gaseous Ge(OH)(acac)⁻, doublet, anion of: (acetylacetonato)(hydroxo)germanium / ωB97X-D3(BJ) / shortest central atom–ligand distance d(Ge–O): 1.850 angstrom / maximum centre-to-ligand Ge–O distance: 1.913 angstrom / θ_min(O–Ge–O): 92 deg / maximum O–Ge–O valence angle: 96 deg
gaseous [Ge(OtBu)2]2 / PBE0-D3(BJ) / minimum Ge-O distance from the central atom to a ligand: 1.822 angstrom / maximum centre–ligand Ge–O bond distance: 1.982 angstrom / intrinsic atomic orbital (IAO) charge of the central Ge atom: 0.75 e / Bader partial charge on the Ge centre: 1.32 e / separation of the two central atoms: 3.162 angstrom
gaseous GeO(OH)2⁺, doublet, cation of: dihydroxooxogermanium / ωB97X-D3(BJ) / shortest central atom–ligand distance d(Ge–O): 1.694 angstrom / maximum centre-to-ligand Ge–O distance: 1.742 angstrom / θ_min(O–Ge–O): 116 deg / maximum O–Ge–O valence angle: 122 deg